Computed values

Formula  Symmetry  Case  Functional  Lattice constant a [Å]  Lattice constant b [Å]  Lattice constant c [Å]  Density [g/cm³]  Mean distance to the nearest neighbour [Å]  Shortest distance from Pd to its first shell of neighbours [Å]
NbPd2  Immm  +1% uniaxial strain along [100]  DFT (r2SCAN)  2.860  3.897  8.417  10.83  2.792  2.792